First-principles data

Formula  Symmetry  Case  Functional  Average volume per atom [Å^3/atom]
Sc2SnSe2Te2  C2  C2 ordering  HSE06 hybrid DFT  28.3
Mo2PbSrO8  I-4  -  HSE06 hybrid DFT  15.0
Mn2Co4SiGe  P4/mmm  -  DFT (PBEsol)  11.0
Ni3PtFe2Mn2  C2/m  -  PET-OMat-S (machine-learned potential)  12.3
PtAgF6  R-3  at 4 GPa  PET-MAD-S 1.6 (machine-learned potential)  12.6
NiCaO2  Pmmn  at a pressure of 2 GPa  DFT (PBEsol)  10.8
Zr15Ti  Pm-3m  -  PET-OMat-S (machine-learned potential)  22.5
PtMgSi  Pnma  -  r2SCAN meta-GGA  16.0
PtTiZr2S8  P2/m  -  r²SCAN+D3(BJ)  20.8
Mg2Pb2SSe3  P4mm  +1.5% biaxial strain parallel to (110)  DFT (PBEsol)  24.7
LiS2  Pa-3  -  DFT-LDA  16.8
WMo3Ni4Se16  C2  -  r2SCAN meta-GGA  19.2